DFT results

DFT (r2SCAN) run on BaCuMgInSe4 (I-4) finished: r2SCAN high-frequency relative permittivity = 6.64